Calculated properties

cyclo[C(CHCH2)CHCHCHCH]* on Rh(211) | rev-vdW-DF2 | shortest bond from adsorbate C to surface Rh: 2.11 Å | longest C-C bond length within the adsorbate: 1.48 Å